Simulation summary

* 3R-ZrCl2: r²SCAN+rVV10 gap slope with pressure -9.7 meV/GPa, calculated gap slope with log volume 0.31 eV, calculated least direct gap slope with log volume 0.06 eV, hydrostatic bulk modulus 31.6 GPa